{"formula": "La2MgO2Se2", "sg": "P-4m2", "xc": "HSE06", "electronic dielectric constant": 5.04, "index of refraction (n)": 2.25, "optical anisotropy Δn": 0.079, "reflectance R (hν < Eg)": 0.147, "electronic contribution to the polarizability [Å³ per formula unit]": 21.0}
{"formula": "Cu2WO4", "sg": "P-1", "xc": "HSE06", "electronic dielectric constant": 5.12, "index of refraction (n)": 2.26, "optical anisotropy Δn": 0.124, "reflectance R (hν < Eg)": 0.150, "electronic contribution to the polarizability [Å³ per formula unit]": 12.1}
{"formula": "La3ScO6", "sg": "R-3", "xc": "HSE06", "electronic dielectric constant": 3.82, "index of refraction (n)": 1.95, "optical anisotropy Δn": 0.032, "reflectance R (hν < Eg)": 0.104, "electronic contribution to the polarizability [Å³ per formula unit]": 19.1}
{"formula": "orthorhombic germanium disulphide", "sg": "Fdd2", "xc": "r²SCAN and r²SCAN+rVV10", "electronic dielectric constant": 4.84, "ε0 − ε∞": 2.17, "index of refraction (n)": 2.20, "optical anisotropy Δn": 0.195, "reflectance R (hν < Eg)": 0.140, "electronic contribution to the polarizability [Å³ per formula unit]": 10.2, "lab value": "refractive index = 2.25 (orthorhombic, single crystal, least principal value, yellow light)"}
{"formula": "Ba2CaB6O12", "sg": "R-3c", "xc": "HSE06", "electronic dielectric constant": 2.66, "index of refraction (n)": 1.63, "optical anisotropy Δn": 0.119, "reflectance R (hν < Eg)": 0.058, "electronic contribution to the polarizability [Å³ per formula unit]": 22.4}
{"formula": "hafnium titanate", "sg": "P2/c", "xc": "HSE06", "electronic dielectric constant": 5.02, "index of refraction (n)": 2.24, "optical anisotropy Δn": 0.138, "reflectance R (hν < Eg)": 0.147, "electronic contribution to the polarizability [Å³ per formula unit]": 8.59, "lab value": "HfTiO4 (orthorhombic, Pbcn): refractive index = 2.2 (film, at 550 nm, annealed, XPS Hf:Ti 0.38:0.62)"}
{"formula": "Ni3Se4O10Cl2", "sg": "C2/m", "xc": "r²SCAN+U and HSE06", "electronic dielectric constant": 3.57, "ε0 − ε∞": 3.77, "index of refraction (n)": 1.89, "optical anisotropy Δn": 0.192, "reflectance R (hν < Eg)": 0.095, "electronic contribution to the polarizability [Å³ per formula unit]": 30.6}
{"formula": "Zn(OTf)2", "sg": "R-3", "xc": "r²SCAN and r²SCAN+rVV10", "electronic dielectric constant": 2.26, "ε0 − ε∞": 1.67, "index of refraction (n)": 1.50, "optical anisotropy Δn": 0.025, "reflectance R (hν < Eg)": 0.040, "electronic contribution to the polarizability [Å³ per formula unit]": 14.8}